r2SCAN, from the optical spectrum gives Ag5Au3O12Sn4 [No. 189] (wavelength: 633, thickness: 10) a free-carrier plasma energy of 1.00 eV.
r2SCAN+rVV10, from the optical spectrum gives La5Ni2Ir3 [Immm] (wavelength: 2000, thickness: 10) a free-carrier plasma energy of 3.06 eV.